Computed values

r2SCAN meta-GGA predicts that an In atom (bonded to 4 O and 1 H; to 5 O without the defect; 2.26 Å from the defect) at an O vacancy holding one H (charge -1; as H on metal; the missing O was bonded to 2 In, 1 Ga and 1 Zn; nearest metals Zn at 1.6 Å, Ga at 2.2 Å, In at 2.4 Å, Ga at 3.1 Å and In at 3.3 Å) in a-InGaZnO4 (remark: such values missed their lab check, which had only other elements; a learned potential made the glass; metals trap two of the electrons, and in HSE06 such forms are almost never as stable as charge +1) has a quadrupole coupling constant C_Q of ¹¹⁵In of 206 MHz and a quadrupole asymmetry parameter η of 0.89.